## α-Al2O3 (space group R-3c), C on O's site next to N on O's site, charge +1, spin 1, about C1 symmetry, nucleus: Al with 5 O at 1.86 to 1.99 Å and 1 C at 2.02 Å, 2.02 Å from the atom with the most spin
DD-PBE0 on HSE06 geometries results
remark: the ground state is unsure; the sign means little, as η is near 1
²⁷Al CQ: -4.46 MHz